DFT results

According to r2SCAN meta-GGA, SrCaPd4Al2 in P21/m (2 + 2 superlattice) has a mean distance from Sr to its 14 nearest neighbours of 3.419 Å and a mean distance from Ca to its 14 nearest neighbours of 3.351 Å.